Calculated properties

When Se substituting for Br in BeCu2Br4 in I-42m (1 in 20) is calculated with DFT-PBEsol, the total spin moment per cell is 0.914 Bohr magnetons and the max. atomic spin moment ms is 0.163 Bohr magnetons.
We ran DFT-PBEsol on a neutral H interstitial in CaCoOS in Cmc21 (32-atom cell) (remark: doubtful: the moment doesn't fit the electron count, so bands are partly filled on this k-mesh) and found that its total spin moment per cell is 0.798 Bohr magnetons and its max. atomic spin moment ms is 1.801 Bohr magnetons.